Computed values

With r²SCAN+SOC, we obtain for the (100) surface of Au5BiS4 (gold bismuth sulfide) [P-1] (8.1 Å film) a calculated min. direct gap of 0.854 eV.